Simulation summary

We ran r²SCAN shifted to the HSE06 gap on PtF4 in P212121 and found that its refractive index along the a axis at 589 nm is 1.93, its real part of the refractive index for E ∥ b at 589 nm is 2.00 and its nc(589 nm) is 2.02.
We ran r²SCAN+U shifted to the HSE06 gap on Ca4 Cr1 Fe3 O10 in P21/c and found that its real part of the refractive index for E ∥ b at 589 nm is 2.08, its principal refractive index at 589 nm (14° from a) is 2.09 and its refractive index at 589 nm at 34° to the c axis is 2.11.
When Cl7 Cs3 U1 in Cm is calculated with r²SCAN+U shifted to the HSE06 gap, the principal refractive index at 589 nm (10° from a) is 1.64, the refractive index at 589 nm at 47° to the c axis is 1.65 and the RI (λ = 589 nm, close to the ac-plane normal) is 1.66.
When Br6 K1 Li1 Sb1 in P312 is calculated with r²SCAN+rVV10 shifted to the HSE06 gap, the no(589 nm) is 2.09 and the nc(589 nm) is 2.03.
We ran r²SCAN shifted to the HSE06 gap on Ca2 Cu1 P1 in P21/m and found that its refractive index nearly perpendicular to (100) at a wavelength of 589 nm is 2.39, its real part of the refractive index for E ∥ b at 589 nm is 4.18 and its refractive index at 589 nm at 3° to the c axis is 3.41.
When Bi1 Ga1 O3 in R3c is calculated with r²SCAN shifted to the HSE06 gap with spin–orbit coupling, the no(589 nm) is 2.47 and the nc(589 nm) is 2.39.
When K2 O4 Tb1 Tm1 in P2/m is calculated with r²SCAN shifted to the HSE06 gap, the n(589 nm, E ⊥ ab) is 1.78, the real part of the refractive index for E ∥ b at 589 nm is 1.85 and the refractive index along the a axis at 589 nm is 1.85.
When Ca2 Na2 O6 Os1 in C2/m is calculated with r²SCAN shifted to the HSE06 gap, the real part of the refractive index for E ∥ b at 589 nm is 1.23, the principal refractive index at 589 nm (16° from a) is 1.86 and the refractive index at 589 nm at 34° to the c axis is 2.06.
We ran r²SCAN+rVV10 shifted to the HSE06 gap on Ca1 H1 I1 O1 in C2/m and found that its refractive index at 589 nm at 10° to the c axis is 1.91, its real part of the refractive index for E ∥ b at 589 nm is 1.92 and its principal refractive index at 589 nm (29° from a) is 1.94.
We ran r²SCAN+rVV10 shifted to the HSE06 gap on Fr1 Se3 Tb1 Zn1 in Cmcm and found that its refractive index along the a axis at 589 nm is 2.48, its real part of the refractive index for E ∥ b at 589 nm is 2.35 and its nc(589 nm) is 2.49.
When Ca2 Mo1 O6 Zn1 in R3 is calculated with r²SCAN shifted to the HSE06 gap, the no(589 nm) is 2.32 and the nc(589 nm) is 2.28.
We ran r²SCAN shifted to the HSE06 gap on BaCuCm2O5 in P4/mbm and found that its no(589 nm) is 2.22 and its nc(589 nm) is 2.26.
We ran r²SCAN+rVV10 shifted to the HSE06 gap on C18H14BrN3O2S in P-1 and found that its refractive index at 589 nm in a direction 49° from the b axis is 1.53, its principal refractive index at 589 nm (42° from a) is 2.00 and its refractive index at 589 nm at 20° to the c axis is 2.42.
We ran r²SCAN+rVV10 shifted to the HSE06 gap on Bi1 Pu3 Rb4 Se8 in R-3m and found that its no(589 nm) is 2.56 and its nc(589 nm) is 2.25.
We ran r²SCAN+rVV10 shifted to the HSE06 gap on As1 Ba2 in Cmc21 and found that its refractive index along the a axis at 589 nm is 3.29, its real part of the refractive index for E ∥ b at 589 nm is 3.09 and its nc(589 nm) is 3.43.
When Ag1 B2 O6 Zr1 in C2/c is calculated with r²SCAN shifted to the HSE06 gap, the refractive index at 589 nm at 24° to the c axis is 1.32, the real part of the refractive index for E ∥ b at 589 nm is 2.38 and the principal refractive index at 589 nm (43° from a) is 2.70.
When Ba2 Nb1 O6 Sb1 in Pmmn is calculated with r²SCAN shifted to the HSE06 gap, the refractive index along the a axis at 589 nm is 2.23, the real part of the refractive index for E ∥ b at 589 nm is 2.32 and the nc(589 nm) is 2.11.
We ran r²SCAN+rVV10 shifted to the HSE06 gap on Cs2 H7 Mg2 Na1 in I4/mmm and found that its no(589 nm) is 1.91 and its nc(589 nm) is 1.88.
We ran r²SCAN+rVV10 shifted to the HSE06 gap on Br6 H2 Si1 in C2/c and found that its refractive index at 589 nm normal to the bc plane is 1.75, its real part of the refractive index for E ∥ b at 589 nm is 1.81 and its nc(589 nm) is 1.83.
When Co2 F8 Li1 Tl1 in Cmmm is calculated with r²SCAN+U shifted to the HSE06 gap, the refractive index along the a axis at 589 nm is 1.67, the real part of the refractive index for E ∥ b at 589 nm is 1.61 and the nc(589 nm) is 1.68.
When Cd1 Mg1 Se4 Zn2 in I-42m is calculated with r²SCAN+rVV10 shifted to the HSE06 gap, the no(589 nm) is 2.54 and the nc(589 nm) is 2.53.
We ran r²SCAN+U shifted to the HSE06 gap on Co1 O12 P4 in P21 and found that its real part of the refractive index for E ∥ b at 589 nm is 0.96, its principal refractive index at 589 nm (16° from a) is 1.76 and its refractive index at 589 nm at 26° to the c axis is 1.80.
We ran r²SCAN+rVV10 shifted to the HSE06 gap on C17H15BrOS in P21 and found that its principal refractive index at 589 nm (39° from a) is 1.68, its real part of the refractive index for E ∥ b at 589 nm is 1.91 and its refractive index at 589 nm at 30° to the c axis is 2.38.
When C7H6F2 in P21/c is calculated with r²SCAN+rVV10 shifted to the HSE06 gap, the real part of the refractive index for E ∥ b at 589 nm is 1.58, the principal refractive index at 589 nm (25° from a) is 1.76 and the refractive index at 589 nm at 38° to the c axis is 1.84.
When RbCeSe4 in P4/nbm is calculated with r²SCAN+rVV10 shifted to the HSE06 gap, the no(589 nm) is 3.00 and the nc(589 nm) is 2.29.
We ran r²SCAN+rVV10 shifted to the HSE06 gap on At1 Gd1 O1 in P4/nmm and found that its no(589 nm) is 2.38 and its nc(589 nm) is 2.23.
When Br2 Cl4 K2 Te1 in I4/m is calculated with r²SCAN+rVV10 shifted to the HSE06 gap, the no(589 nm) is 2.12 and the nc(589 nm) is 2.36.
When C12H8Br2S in Pc is calculated with r²SCAN+rVV10 shifted to the HSE06 gap, the principal refractive index at 589 nm (25° from a) is 1.63, the real part of the refractive index for E ∥ b at 589 nm is 2.27 and the refractive index at 589 nm at 32° to the c axis is 2.44.
We ran r²SCAN shifted to the HSE06 gap on Al1 O6 Sc3 in R-3 and found that its no(589 nm) is 1.96 and its nc(589 nm) is 1.95.
When potassium phosphinate in C2/c is calculated with r²SCAN shifted to the HSE06 gap, the refractive index at 589 nm at 55° to the c axis is 1.53, the real part of the refractive index for E ∥ b at 589 nm is 1.56 and the principal refractive index at 589 nm (28° from a) is 1.58.
We ran r²SCAN shifted to the HSE06 gap on HfV4S8 in P63/mmc and found that its no(589 nm) is 3.74 and its nc(589 nm) is 3.37.
When CaW2O6 in C2/m is calculated with r²SCAN+U shifted to the HSE06 gap, the refractive index at 589 nm at 13° to the c axis is 2.05, the real part of the refractive index for E ∥ b at 589 nm is 2.39 and the principal refractive index at 589 nm (15° from a) is 2.69.